Crystal & Symmetry & System & experimental value & Method & Remark & Result \\
\hline
tetragonal Li2Ag2OI2 & I4/mmm, no. 139 & - & - & GGA-PBEsol & - & directional harmonic mean hole mass ⟨1/mh*⟩⁻¹ 0.628 m0 \\
rhombohedral Zn2Mg3O5 & R-3m, no. 166 & at a pressure of 4 GPa & - & LDA & - & directional harmonic mean hole mass ⟨1/mh*⟩⁻¹ 1.157 m0 \\
rhombohedral In5P3As2 & R3m, no. 160 & - & - & r²SCAN & - & directional harmonic mean hole mass ⟨1/mh*⟩⁻¹ 0.124 m0 \\
orthorhombic VLiCs2O4 & Cmc21, no. 36 & ε_biax = +2% in the (001) plane, all other strains zero & - & GGA-PBEsol & doubtful & directional harmonic mean hole mass ⟨1/mh*⟩⁻¹ 7.166 m0 \\
trigonal W2SSe3 & P3m1, no. 156 & -3.6% equibiaxial strain in (0001) & - & GFN1-xTB (tight binding) & doubtful: it relaxed to a cell whose proportions differ from the given one's by over 8% & directional harmonic mean hole mass ⟨1/mh*⟩⁻¹ 0.981 m0; E_strain 33.92 meV per atom; average in-plane stress (tensile positive) -8.822 GPa \\
orthorhombic Zn2Mg5S7 & Immm, no. 71 & - & - & GGA-PBEsol & doubtful & directional harmonic mean hole mass ⟨1/mh*⟩⁻¹ 0.598 m0 \\
tetragonal Pb2RbI5 & I4/mcm, no. 140 & - & - & PBE+D3(BJ) & - & directional harmonic mean hole mass ⟨1/mh*⟩⁻¹ 0.930 m0; Hill-averaged shear modulus GH 10.21 GPa; isotropic Young's modulus in the Voigt–Reuss–Hill (VRH) scheme 25.49 GPa; single-crystal elastic constant C11 31.57 GPa; single-crystal elastic constant C12 17.39 GPa \\
YInTe2Cl2 & - & sheet & - & GGA-PBE & - & directional harmonic mean hole mass ⟨1/mh*⟩⁻¹ 0.727 m0 \\
ScGaAl2N4 & P-42m & +1.5% shear strain between [001] and [100] & - & GLLB-SC & doubtful & directional harmonic mean hole mass ⟨1/mh*⟩⁻¹ 2.304 m0 \\
monoclinic magnesium titanate & C2/m, no. 12 & +3% equibiaxial strain in (001) & - & GGA-PBE & - & directional harmonic mean hole mass ⟨1/mh*⟩⁻¹ 3.126 m0; E_strain 10.73 meV per atom; average in-plane stress (tensile positive) 5.665 GPa \\
tetragonal SnHfSr2O6 & P4/mcc, no. 124 & - & - & GGA-PBE & doubtful & directional harmonic mean hole mass ⟨1/mh*⟩⁻¹ 2.258 m0 \\
MgCdS10 & C2/m & - & - & PBE+D3(BJ) & doubtful & directional harmonic mean hole mass ⟨1/mh*⟩⁻¹ 0.591 m0 \\
monoclinic ZnHg2Te3 & C2, no. 5 & -1% equibiaxial strain in (001) & - & LDA & - & directional harmonic mean hole mass ⟨1/mh*⟩⁻¹ 0.498 m0 \\
monoclinic Zn2Cd2S3Se & Pm, no. 6 & - & - & GGA-PBEsol & - & directional harmonic mean hole mass ⟨1/mh*⟩⁻¹ 0.301 m0 \\
InGa2N3 & P3m1 & +3% biaxial strain in the (0001) plane & - & LDA & - & directional harmonic mean hole mass ⟨1/mh*⟩⁻¹ 0.281 m0 \\
monoclinic indium metaphosphate & Cc, no. 9 & ε_biax = +1.6% in the (001) plane, all other strains zero & - & GGA-PBE & doubtful & directional harmonic mean hole mass ⟨1/mh*⟩⁻¹ 7.071 m0 \\
Y2CdSe4 & P3m1 & at 1.5 GPa & - & GGA-PBEsol & - & directional harmonic mean hole mass ⟨1/mh*⟩⁻¹ 1.465 m0 \\
trigonal MoWTe4 & P-3m1, no. 164 & +1.5% equibiaxial strain in (0001) & - & rev-vdW-DF2 & - & directional harmonic mean hole mass ⟨1/mh*⟩⁻¹ 1.376 m0; E_strain 5.121 meV per atom; average in-plane stress (tensile positive) 2.172 GPa \\
cubic perovskite lanthanum aluminate & - & ε_biax = +2.4% in the (111) plane, all other strains zero & - & GGA-PBEsol & - & directional harmonic mean hole mass ⟨1/mh*⟩⁻¹ 0.904 m0; E_strain 18.28 meV per atom; average in-plane stress (tensile positive) 11.15 GPa \\
Pb2BiNbO6 & Pmm2 & - & - & r²SCAN+rVV10 & doubtful & directional harmonic mean hole mass ⟨1/mh*⟩⁻¹ 1.433 m0 \\
tetragonal AlLaCaO4 & I4mm, no. 107 & - & - & GGA-PBE & - & directional harmonic mean hole mass ⟨1/mh*⟩⁻¹ 1.414 m0 \\
monoclinic Zn2HgCdTe4 & Cm, no. 8 & uniaxial strain ε = +1% along [010] & - & GGA-PBE & - & directional harmonic mean hole mass ⟨1/mh*⟩⁻¹ 0.093 m0; E_strain 0.413 meV per atom; uniaxial stress σ (positive in tension) 0.433 GPa \\
bromargyrite (silver bromide) & - & -1% equibiaxial strain in (111) & unstrained AgBr (Fm-3m): hole mass 1.71 m_e (single crystal, polaron mass; one of two values from band anisotropy, cyclotron resonance) & AM05 & doubtful & directional harmonic mean hole mass ⟨1/mh*⟩⁻¹ 0.529 m0 \\
tetragonal strontium titanate & - & -3% equibiaxial strain in (001) & - & AM05+U & doubtful & directional harmonic mean hole mass ⟨1/mh*⟩⁻¹ 4.243 m0 \\
MgO & Fm-3m & +3% biaxial strain in the (001) plane, other dimensions held & - & GGA-PBE & - & directional harmonic mean hole mass ⟨1/mh*⟩⁻¹ 0.821 m0; E_strain 17.27 meV per atom; average in-plane stress (tensile positive) 8.869 GPa \\
Al8P3As5 & Pm & -1.2% uniaxial strain along [001] & - & LDA & - & directional harmonic mean hole mass ⟨1/mh*⟩⁻¹ 0.275 m0; E_strain 1.320 meV per atom; uniaxial stress σ (positive in tension) -1.645 GPa \\
monoclinic W4S3Se5 & Cm, no. 8 & -1.5% equibiaxial strain in (100) & - & LDA & - & directional harmonic mean hole mass ⟨1/mh*⟩⁻¹ 0.824 m0 \\
PdPtS4 & - & 2D sheet, +1.5% in-plane biaxial strain & - & GGA-PBE & - & directional harmonic mean hole mass ⟨1/mh*⟩⁻¹ 0.941 m0 \\
trigonal Zn5MgO6 & P3m1, no. 156 & -1% equibiaxial strain in (0001) & - & PBE+D3 & doubtful: the differences between the cells may be largely numerical noise or rounding & directional harmonic mean hole mass ⟨1/mh*⟩⁻¹ 0.675 m0 \\
monoclinic FeBiSc2O6 & Cm, no. 8 & - & - & LDA & doubtful & directional harmonic mean hole mass ⟨1/mh*⟩⁻¹ 2.018 m0 \\
InGaN2 & P63mc & at 6 GPa & - & GGA-PBEsol & - & directional harmonic mean hole mass ⟨1/mh*⟩⁻¹ 0.691 m0 \\
Mo2Se3Te & P3m1 & - & - & PBE+D3(BJ) & - & directional harmonic mean hole mass ⟨1/mh*⟩⁻¹ 1.167 m0 \\